SnSi2CGe2 (#8), (010) face, t_film = 7.4 Å | PBEsol+D3(BJ) | ionization potential 4.60 eV
CsNa2BO3 (Pmmn), (100) surface, 8.8 Å film | PBE | ionization potential 3.97 eV
galena (lead sulfide), (110) face, t_film = 8.5 Å | SCAN | ionization potential 4.90 eV [experimental value: PbS (Fm-3m): ionisation energy = 5 eV (photoemission threshold)]
ordered Ga0.5Al0.5As (#160), (11-20) face, t_film = 4.0 Å | r2SCAN | ionization potential 5.70 eV
Mo3S4Se2, Te(S) center (site 4 of 4) in a sheet, on 1 of 12 sublattice sites | PBE (remark: doubtful) | ionization potential 5.65 eV
Sb2SSeTe (#160), 2D slab, 1 monolayer | PBE+D3 (remark: doubtful) | ionization potential 5.44 eV
Cd2HgSTe2 (#44), (010) face, t_film = 4.5 Å | r2SCAN | ionization potential 5.52 eV
ordered Ga0.5Al0.5P (#160), (11-20) face, t_film = 7.8 Å | HSE06@PBE | ionization potential 6.02 eV
AsSbSe2Te (#160), 2D slab, 1 monolayer | r2SCAN+D3(BJ) (remark: doubtful) | ionization potential 5.62 eV
PbF2 (Fm-3m), (111) surface, 6.8 Å film | LDA | ionization potential 6.83 eV
3C-silicon carbide, (110) face, slab thickness 9.3 Å, H-passivated | HSE06@PBE | ionization potential 5.68 eV
ordered PbS0.6Se0.4 (#71), (010) face, t_film = 12.2 Å | HSEsol | ionization potential 4.93 eV